Formula	Space group	System	Functional	Result
MoPt$_2$	Immm	-	TM	electronic DOS in a window of about ±0.2 eV centered on the Fermi energy 0.621 states/eV per atom; average Fermi velocity 5.227 10⁵ m/s
BaMgGaSn$_2$	I$\bar{4}$m2	-	PBEsol+SOC	electronic DOS in a window of about ±0.2 eV centered on the Fermi energy 0.454 states/eV per atom
RbNaCdF6	P312	+4.5% shear strain between [11-20] and [0001]	PBEsol	electronic DOS in a window of about ±0.2 eV centered on the Fermi energy 1.216 states/eV per atom; ΔE vs. the undeformed cell 1.135 meV/atom; shear stress 0.416 GPa
ZnCo$_2$Ga	Fm$\bar{3}$m	-	HISS	electronic DOS in a window of about ±0.2 eV centered on the Fermi energy 0.252 states/eV per atom; average Fermi velocity 8.161 10⁵ m/s
Ti$_2$Ru$_3$Al	P4/mmm	+2.4% biaxial strain in the (001) plane	AM05	electronic DOS in a window of about ±0.2 eV centered on the Fermi energy 0.473 states/eV per atom; ΔE vs. the undeformed cell 21.03 meV/atom; average in-plane stress (σ$_{xx}$ + σ$_{yy}$)/2 (tensile > 0) 10.20 GPa
Ta$_2$HfMoP$_4$	P3m1	-	HSE06	electronic DOS in a window of about ±0.2 eV centered on the Fermi energy 0.192 states/eV per atom
LaSrMg$_4$	F$\bar{4}$3m	-	r2SCAN	electronic DOS in a window of about ±0.2 eV centered on the Fermi energy 0.680 states/eV per atom; directionally averaged bare plasma frequency 2.992 eV; mean ρ$_0$ × λ over crystal directions 23.37 10⁻¹⁶ Ω m²
KTlSi	P$\bar{6}$m2	-	PBEsol+D3(BJ)	electronic DOS in a window of about ±0.2 eV centered on the Fermi energy 0.145 states/eV per atom
LaRuC$_2$	Cmcm	-	r2SCAN	electronic DOS in a window of about ±0.2 eV centered on the Fermi energy 0.523 states/eV per atom
Heusler MgNi2In	Fm-3m	-	r2SCAN	electronic DOS in a window of about ±0.2 eV centered on the Fermi energy 0.595 states/eV per atom; average Fermi velocity 5.694 10⁵ m/s
Sc3GeTe2	Immm	-	N12	electronic DOS in a window of about ±0.2 eV centered on the Fermi energy 0.396 states/eV per atom
ordered ZnS$_{0.2}$Se$_{0.4}$Te$_{0.4}$	R3m	-	LDA	electronic DOS in a window of about ±0.2 eV centered on the Fermi energy 0.256 states/eV per atom
Zn2C	P63/mmc	-	LAK	electronic DOS in a window of about ±0.2 eV centered on the Fermi energy 0.325 states/eV per atom
D022 vanadium trialuminide	I4/mmm	-	LDA	electronic DOS in a window of about ±0.2 eV centered on the Fermi energy 0.248 states/eV per atom; average Fermi velocity 2.015 10⁵ m/s
YCu$_2$Si$_2$	I4/mmm	-	HSEsol	electronic DOS in a window of about ±0.2 eV centered on the Fermi energy 0.182 states/eV per atom
Ta$_2$V$_3$N$_5$	P$\bar{6}$m2	-	r²SCAN+D3(BJ)-ATM	electronic DOS in a window of about ±0.2 eV centered on the Fermi energy 0.074 states/eV per atom